AM05 run on HfZrCN [P3m1] (remark: doubtful: it includes the strain energy of another functional's geometry) finished: E_f = -1.40 eV atom⁻¹
PBEsol run on Ti5WZn2 [I4/mmm], (100) slab, slab thickness = 4.5 Å finished: E_vac − EF = 4.27 eV
AM05 run on CHf6N6Zr [R3m] finished: average DOS within approximately ±0.4 eV of the Fermi level = 0.288 states/eV per atom
r2SCAN run on AuIr2La3Mg3 [P31m], neutral V_La defect, 27-atom supercell, referenced to the pure elements (remark: doubtful: it includes the strain energy of another functional's geometry) finished: E_f = 2.95 eV
MEAM (force field) run on Co4Ni5 [I4/mmm], (100) slab, slab thickness = 14.7 Å finished: surface formation energy = 2.00 J/m²
PBEsol run on Mo2N4TiV [P3m1] finished: minimum optical phonon frequency ω_min at the Γ point (imaginary modes negative) = 147.1 cm-1
rVV10 run on Cl2GeY2 [P-3m1], sheet, thickness of 2 layers finished: CBM depth below vacuum = 4.34 eV
PBEsol run on C3Mo4 [R3m], (11-20) slab, slab thickness = 7.5 Å finished: surface formation energy = 2.96 J/m²
PBEsol run on Lu2Sc2HfN4 [Cm] finished: average volume per atom = 13.4 Å³ per atom
r²SCAN+rVV10 run on AgAu4Ga3La2 [C222], Co_Au defect (site 2 of 3), site fraction 1/12 finished: average DOS within approximately ±0.4 eV of the Fermi level = 0.532 states/eV per atom, electron spin polarization in an energy window around EF = 1.46 %, total magnetic moment per cell = 1.273 μB, maximum atom-resolved spin moment = 1.608 μB
PBEsol run on As4Ga2In6PSb3 [Fmm2] finished: E_f = -0.14 eV atom⁻¹
PBEsol run on AuBi2Te [R-3m] (remark: doubtful: it relaxed to a cell whose proportions differ from the given one's by over 8%; without LO-TO splitting) finished: ω_max(Γ) = 108 cm-1
BEEF-vdW run on Cu2Zn3 [Fdd2], (010) slab, slab thickness = 9.2 Å (remark: doubtful: it includes the strain energy of another functional's geometry) finished: surface formation energy = 1.04 J/m²
PBEsol run on In5NiY3 [P-62m], (10-10) slab, slab thickness = 12.8 Å finished: average DOS within approximately ±0.2 eV of the Fermi level = 0.551 states/eV per atom
BEEF-vdW run on Nb2Pd [I4/mcm], (101) slab, slab thickness = 7.9 Å finished: calculated E_gap = 0.00 eV
r²SCAN0 run on Fr2Se3 [Cc], neutral V_Fr defect (7-fold site), supercell size: 30 atoms finished: calculated widest gap in the density of states around EF = 1.355 eV, total magnetic moment per cell = 1 μB, maximum atom-resolved spin moment = 0.236 μB
r2SCAN run on Ag2CdGeSe3Te [Amm2] finished: E_f = -0.28 eV atom⁻¹
LDA run on Sn3Sr5 [Fmmm], neutral H_i defect, 32-atom supercell, Sn-rich conditions (remark: doubtful: it includes the strain energy of another functional's geometry) finished: E_f = -0.99 eV
r²SCAN+SOC run on Rh3TiZr2 [Immm], (001) slab, slab thickness = 14.6 Å finished: average DOS within approximately ±0.2 eV of the Fermi level = 0.504 states/eV per atom
r2SCAN run on CrCoIr2 [P4/mmm] (remark: doubtful) finished: net magnetization = 0.05 μB/atom
HSE06 run on Mo7Ag [P4/mmm], neutral B interstitial, 32-atom cell finished: average DOS within approximately ±0.4 eV of the Fermi level = 0.599 states/eV per atom
HSE06 run on CaH2ZnSiO5 [Cc] finished: calculated widest gap in the density of states around EF = 5.549 eV, calculated occupied-unoccupied gap = 5.549 eV
PBEsol run on ordered Mg0.5Zn0.5O [I41/amd], (001) slab, slab thickness = 4.3 Å finished: CBM depth below vacuum = 3.37 eV
BEEF-vdW run on CrInPt6 [P4/mmm], Mn_Cr defect, site fraction 1/4 finished: average DOS within approximately ±0.4 eV of the Fermi level = 0.892 states/eV per atom, electron spin polarization in an energy window around EF = 35.48 %, total magnetic moment per cell = 12.25 μB, maximum atom-resolved spin moment = 3.867 μB
LDA run on galena (PbS) [Fm-3m], W substituting for Pb, 1 in 16 (remark: doubtful: the moment doesn't fit the electron count, so bands are partly filled on this k-mesh) finished: total magnetic moment per cell = 2.486 μB, maximum atom-resolved spin moment = 1.585 μB
M06-SX run on CaMgO8W2 [I-4] finished: calculated E_gap = 5.87 eV
SCAN+rVV10 run on CsTiTeSe [Cc] (remark: doubtful) finished: harmonic average of the effective mass of holes over crystal directions = 3.979 mₑ
LDA run on YCu4Al2 [I4/mmm], (101) surface, 11.9 Å film (remark: doubtful: it includes the strain energy of another functional's geometry) finished: surface formation energy = 1.69 J/m²
HSE06 run on BiCaMnO6Sr [Cm] finished: net magnetization = 0.36 μB/atom
r2SCAN run on FeLa2O6Sn [R-3], neutral V_Sn defect, 40-atom supercell, referenced to the pure elements (remark: not the ground state; doubtful) finished: E_f = 0.15 eV
PBEsol run on Hf6HgPb2 [P-62m] finished: average DOS within approximately ±0.4 eV of the Fermi level = 0.739 states/eV per atom
r²SCAN+rVV10 run on AgCrS4Ti [P2/m], Ni_Cr defect, site fraction 1/4 finished: total magnetic moment per cell = 10 μB, maximum atom-resolved spin moment = 2.786 μB